{"compound": "(101)-oriented LaCo2As2 surface", "space_group": "I4/mmm", "system": "outermost layer half a layer of La, subsurface Co", "method": "r²SCAN", "workfunction [eV]": 2.95}
{"compound": "(001)-oriented Sr3TiRuO7 surface", "space_group": "I4mm", "system": "outermost layer O, subsurface Sr", "method": "r²SCAN", "workfunction [eV]": 2.25}
{"compound": "(100)-oriented TbAl2 surface", "space_group": "Fd-3m", "system": "outermost layer Tb, subsurface 2 Al", "method": "r²SCAN", "workfunction [eV]": 2.96}
{"compound": "(100)-oriented Ti3Mn2Cu surface", "space_group": "P4/mmm", "system": "outermost layer Mn2Cu, subsurface 3 Ti", "method": "r²SCAN", "workfunction [eV]": 3.81}
{"compound": "(110)-oriented Li4TaO5 surface", "space_group": "I4/m", "system": "outermost layer Li, subsurface O", "method": "r²SCAN", "workfunction [eV]": 6.16}
{"compound": "(011)-oriented Na2YbCdSb2 surface", "space_group": "Pmc2_1", "system": "outermost layer Na, subsurface Sb", "method": "r²SCAN+rVV10", "workfunction [eV]": 2.25}
{"compound": "(110)-oriented LaPd3S4 surface", "space_group": "Pm-3n", "system": "outermost layer half a layer of PdS2, subsurface Pd", "method": "r²SCAN", "workfunction [eV]": 5.42}
{"compound": "(10-11)-oriented NdAu3Al7 surface", "space_group": "R-3c", "system": "outermost layer AuAl, subsurface Nd", "method": "r²SCAN", "workfunction [eV]": 3.81}
{"compound": "(111)-oriented Cu7Al surface", "space_group": "Fm-3m", "system": "outermost layer Cu3Al, subsurface 4 Cu", "method": "r²SCAN", "workfunction [eV]": 4.82}
{"compound": "(102)-oriented α-MoGe2 surface", "system": "outermost layer Ge, subsurface Ge and Ge", "method": "r²SCAN", "workfunction [eV]": 4.47}
{"compound": "(001)-oriented MoAl3 surface", "space_group": "C2/m", "system": "outermost layer Al, subsurface Al and Mo", "method": "r²SCAN", "workfunction [eV]": 4.09}
{"compound": "(0001)-oriented Ti6O surface", "space_group": "P-31m", "system": "outermost layer half a layer of O, subsurface 3 Ti", "method": "r²SCAN", "workfunction [eV]": 4.30}
{"compound": "Ca3AuAl3Si2", "space_group": "P-62m", "system": "(10-10) surface, ending in Ca over Si", "method": "r²SCAN", "workfunction [eV]": 2.90}
{"compound": "Sr2GaSi3", "space_group": "Pmm2", "system": "(001) surface, ending in half a plane of Sr over Si, Si, Sr and Si", "method": "r²SCAN", "workfunction [eV]": 2.45}
{"compound": "(110)-oriented Cu2MgSnTe4 surface", "space_group": "I-4", "system": "outermost layer Te, subsurface CuMg", "method": "r²SCAN+rVV10", "workfunction [eV]": 5.26}
{"compound": "(001)-oriented Sc5ZrNi4 surface", "space_group": "P4/mmm", "system": "outermost layer Sc, subsurface Ni, Sc, Ni, Sc, Ni, Sc and Ni", "method": "r²SCAN", "workfunction [eV]": 3.51}
{"compound": "Cu3AsSeS3", "space_group": "Cm", "system": "(221) surface, ending in Cu3AsSeS3 over Cu3AsSeS3", "method": "r²SCAN", "workfunction [eV]": 5.43}
{"compound": "Ba4InIrO8", "space_group": "Cmmm", "system": "(041) surface, ending in BaO over In and 2 O", "method": "r²SCAN", "workfunction [eV]": 3.46}
{"compound": "SmRhIn", "space_group": "P-62m", "system": "(10-10) surface, ending in Sm over Rh", "method": "r²SCAN", "workfunction [eV]": 3.11}
{"compound": "(001)-oriented LaNi2B2C surface", "space_group": "I4/mmm", "system": "outermost layer B, subsurface 2 Ni", "method": "r²SCAN", "workfunction [eV]": 5.23}
{"compound": "(0001)-oriented Sc4PtZn2Ga surface", "space_group": "R-3m", "system": "outermost layer Sc, subsurface Pt", "method": "r²SCAN", "workfunction [eV]": 2.78}
{"compound": "(100)-oriented Er2Fe2Si2C surface", "space_group": "C2/m", "system": "outermost layer Si, subsurface Fe", "method": "r²SCAN", "workfunction [eV]": 4.54}
{"compound": "ThAu2", "space_group": "P6/mmm", "system": "(10-10) surface, ending in Au over Th", "method": "r²SCAN", "workfunction [eV]": 4.55}
{"compound": "(111)-oriented B2 TaRu surface", "space_group": "Pm-3m", "system": "outermost layer Ru, subsurface Ta", "method": "r²SCAN", "workfunction [eV]": 4.56}